First-principles data

formula, case, theory, remark, change in the cell's dipole moment on adsorption (positive if its positive end points outward) [e Å], zero-point correction to the adsorption energy [eV], "harmonic entropy of adsorption (250 °C, 1 bar) [J/(mol K)]"
methylated amorphous SiO2 with 2.8 × 10¹⁴ Si-CH3/cm² and 1.4 × 10¹⁴ OH/cm² (SiOCH model), "1-octanethiol adsorbed, 2.90 nm² supercell", r2SCAN+rVV10, one patch of a glass that a learned potential made; the slab may have a lower form, -0.07, 0.04, -204